When a free-standing (010) film of 6 cation layers cut from monoclinic (P21/c) ZrO2 (with 2 × (O replaced by NH) on each face per 27 Å² cell) is calculated with HSE06 on r2SCAN+rVV10 geometries (remark: not checked against measurements; sensitive to the arrangement of H; the k-mesh can miss a band edge), the electron affinity (from the bulk band edge, mean of both faces) is 1.37 eV.

We ran r2SCAN+rVV10 on a free-standing (001) slab of polar orthorhombic (Pca21) HfO2 with 3 cation layers (P along c, 1 F⁻ adsorbed on the P+ surface and 1 F substituting for O on the P− surface per 26 Å²) (remark: not checked against measurements; the k-mesh can miss a band edge) and found that its electron affinity (from the bulk band edge, polarization's positive face) is 1.90 eV and its electron affinity (from the bulk band edge, polarization's negative face) is 3.27 eV.

When a free-standing Hf0.5Zr0.5O2 slab (parent phase: antipolar orthorhombic Pbca, orientation: (010), cation layers: 6) (bare slab biaxially strained by +3%, Hf and Zr on alternating cation planes, indices based on a 10.0 × 5.2 × 5.1 Å unit cell) is calculated with r2SCAN+rVV10 (remark: not checked against measurements; it may have no barrier to the lower form; only metastable; the k-mesh can miss a band edge), the electron affinity (from the bulk band edge, face with the higher vacuum level) is 4.52 eV and the electron affinity (from the bulk band edge, face with the lower vacuum level) is 4.11 eV.